[HSE06] tetragonal ZnPd5Nb (space group P4/mmm): DOS within ~0.2 eV of EF = 0.156 states/eV per atom, isotropic shear modulus μ (Hill approximation) = 75.48 GPa, Hill-averaged Young's modulus = 195.7 GPa, elastic modulus C11 = 256.2 GPa, elastic modulus C12 = 119.9 GPa, elastic modulus C13 = 123.7 GPa